Calculated properties

Calculations on the 4H polytype of SiC (P6₃mc) with antimony substituted for 2.78% of its silicon atoms (1.3×10²¹ dopants per cm³) (r2SCAN cell dimensions of the dopant-free crystal, periodic neutral dopants, k site 4-fold coordinated by C, local point group 3m, spin-orbit effects excluded) with DFT (r2SCAN) (remark: the same calculation in HSE06 missed its lab check; another form is close in energy, and other methods may prefer it) yield an optical effective mass along c (undoped host with as many electrons in rigid bands) of 0.694 m_e and an optical effective mass perpendicular to c (undoped host with as many electrons in rigid bands) of 0.376 m_e.
With TASK on r2SCAN+rVV10 geometries, we obtain for As-doped 2H-MoSe2 (P63/mmc) with 1% of Se sites substituted (3.2×10²⁰ cm⁻³) (layered crystal in bulk form, neutral dopant superlattice, r2SCAN+rVV10 cell parameters of the undoped host, SOC excluded) (remark: the same calculation in HSE06 missed its lab check) an optical effective mass along c (undoped host with as many holes in rigid bands) of 1.13 m_e and an optical effective mass perpendicular to c (undoped host with as many holes in rigid bands) of 0.826 m_e.
Calculations on V-doped 2H-WSe2 (P63/mmc) with 3.12% of W sites substituted (5.0×10²⁰ cm⁻³) (layered crystal in bulk form, neutral dopant superlattice, r2SCAN+rVV10 cell parameters of the undoped host, SOC excluded) with r2SCAN on r2SCAN+rVV10 geometries (remark: the same calculation in HSE06 missed its lab check) yield an optical effective mass along c (undoped host with as many holes in rigid bands) of 1.22 m_e and an optical effective mass perpendicular to c (undoped host with as many holes in rigid bands) of 0.778 m_e.
With DFT (r2SCAN), we obtain for P-4m2 Si3Ge with 3.8×10²⁰ B atoms/cm³ occupying 3.12% of the Ge positions (long-range-ordered alloy, regularly spaced neutral dopants, constrained to the pristine r2SCAN cell, no SO coupling) (remark: the same calculation in HSE06 missed its lab check) an optical effective mass along c (undoped host with as many holes in rigid bands) of 0.322 m_e and an optical effective mass perpendicular to c (undoped host with as many holes in rigid bands) of 0.325 m_e.
Calculations on 2H-WS2 (space group P63/mmc) doped with 2.3×10²¹ cm⁻³ tantalum occupying 12.5% of the tungsten sites (layered crystal in bulk form, neutral dopant superlattice, r2SCAN+rVV10 cell parameters of the undoped host, SOC excluded) with r2SCAN on r2SCAN+rVV10 geometries (remark: the same calculation in HSE06 missed its lab check) yield an optical effective mass along c (undoped host with as many holes in rigid bands) of 1.12 m_e and an optical effective mass perpendicular to c (undoped host with as many holes in rigid bands) of 0.761 m_e.
Calculations on germanium-doped R3m InGaZnO4 with a dopant concentration of 3.1×10²¹ cm⁻³ (25% of the indium sites) (gallium and zinc occupying different crystal layers, neutral dopant superlattice, r2SCAN cell parameters of the undoped host, SOC excluded) with HSE06 on r2SCAN geometries (remark: this method missed its lab check) yield an optical effective mass along c (undoped host with as many electrons in rigid bands) of 1.05 m_e and an optical effective mass perpendicular to c (undoped host with as many electrons in rigid bands) of 0.532 m_e.
With HSE06 on r2SCAN+rVV10 geometries, we obtain for 2H-MoS2 (space group P63/mmc) doped with 2.3×10²¹ cm⁻³ tantalum occupying 12.5% of the molybdenum sites (layered crystal in bulk form, neutral dopant superlattice, r2SCAN+rVV10 cell parameters of the undoped host, SOC excluded) (remark: this method missed its lab check) an optical effective mass along c (undoped host with as many holes in rigid bands) of 1.16 m_e and an optical effective mass perpendicular to c (undoped host with as many holes in rigid bands) of 0.786 m_e.
With DFT (r2SCAN), we obtain for GaN (hexagonal, P63mc) with 2.78% S occupancy on the N site (1.2×10²¹ cm⁻³) (regularly spaced neutral dopants, constrained to the pristine r2SCAN cell, no SO coupling) (remark: the same calculation in HSE06 missed its lab check) an optical effective mass along c (undoped host with as many electrons in rigid bands) of 0.429 m_e and an optical effective mass perpendicular to c (undoped host with as many electrons in rigid bands) of 0.482 m_e.
With LAK on r2SCAN geometries, we obtain for SnO2 (P42/mnm) doped on the O site at an atomic ratio F/(F + O) = 1.56% (8.6×10²⁰ cm⁻³) (regularly spaced neutral dopants, constrained to the pristine r2SCAN cell, no SO coupling) (remark: the same calculation in HSE06 missed its lab check) an optical effective mass along c (undoped host with as many electrons in rigid bands) of 0.335 m_e and an optical effective mass perpendicular to c (undoped host with as many electrons in rigid bands) of 0.409 m_e.
Calculations on Ta-doped 2H-MoS2 (P63/mmc) with 2% of Mo sites substituted (3.7×10²⁰ cm⁻³) (layered crystal in bulk form, neutral dopant superlattice, r2SCAN+rVV10 cell parameters of the undoped host, SOC excluded) with TASK on r2SCAN+rVV10 geometries (remark: the same calculation in HSE06 missed its lab check) yield an optical effective mass along c (undoped host with as many holes in rigid bands) of 0.874 m_e and an optical effective mass perpendicular to c (undoped host with as many holes in rigid bands) of 0.703 m_e.